diamond cubic silicon, Pd_Si defect, charge +1, spin 1/2, about C3v symmetry, nucleus: Si with 4 Si at 2.34 to 2.35 Å, 2.34 Å from the atom with the most spin, mean of 3 alike by r2SCAN on HSE06 geometries (remark: the isotropic part lacks core polarization) -> A_iso(²⁹Si) 2.18 MHz, anisotropic HF interaction constant b for ²⁹Si (defined by A∥ = a + 2b) -1.47 MHz